1. Y9In3N2 (P-3m1): DFT-r2SCAN rms displacement at 298 K (Y, c) 0.091 Å, rms displacement at 298 K (Y, perpendicular to c) 0.090 Å, rms displacement at 298 K (In, c) 0.090 Å, rms displacement at 298 K (In, perpendicular to c) 0.090 Å, rms displacement at 298 K (N, c) 0.084 Å, rms displacement at 298 K (N, perpendicular to c) 0.082 Å
2. Cu2Cr3TiS8 (R-3m): DFT-r2SCAN rms displacement at 298 K (Cu, c) 0.090 Å, rms displacement at 298 K (Cu, perpendicular to c) 0.095 Å, rms displacement at 298 K (Cr, c) 0.081 Å, rms displacement at 298 K (Cr, perpendicular to c) 0.079 Å, rms displacement at 298 K (Ti, c) 0.125 Å, rms displacement at 298 K (Ti, perpendicular to c) 0.098 Å
3. Ca3UO6 (R-3): DFT-r2SCAN rms displacement at 298 K (Ca, c) 0.082 Å, rms displacement at 298 K (Ca, perpendicular to c) 0.077 Å, rms displacement at 298 K (U, c) 0.064 Å, rms displacement at 298 K (U, perpendicular to c) 0.061 Å, rms displacement at 298 K (O, c) 0.093 Å, rms displacement at 298 K (O, perpendicular to c) 0.087 Å
4. potassium sodium vanadium oxide (KNaV<sub>2</sub>O<sub>6</sub>) (C2/c): DFT-r2SCAN rms displacement at 298 K (K, a) 0.177 Å, rms displacement at 298 K (K, b) 0.125 Å, rms displacement at 298 K (K, c) 0.146 Å, rms displacement at 298 K (Na, a) 0.130 Å, rms displacement at 298 K (Na, b) 0.138 Å, rms displacement at 298 K (Na, c) 0.122 Å